Computed values

* PN2Cl5 [P1]: rVV10 volume per atom 25.6 Å³/atom
* Mo3Cr [Pm-3n]: PET-OMAD-S (machine-learned potential) volume per atom 14.5 Å³/atom
* VWIrNi [Pmmm]: DFT-r2SCAN volume per atom 13.3 Å³/atom
* La2PtSi3 [No. 44]: PET-OMAD-S (machine-learned potential) volume per atom 21.0 Å³/atom
* CrB-type yttrium monosilicide, -3% uniaxial strain along [010]: DFT-r2SCAN volume per atom 21.3 Å³/atom
* Hf5NbAu2 [No. 115]: DFT-r2SCAN volume per atom 19.7 Å³/atom
* Zr2CoSi2 [No. 12], +1.6% uniaxial strain along [010]: DFT-PBEsol volume per atom 15.7 Å³/atom
* Mg3ZnO4 [No. 12], -0.75% biaxial strain in the (100) plane: DFT-r2SCAN volume per atom 9.3 Å³/atom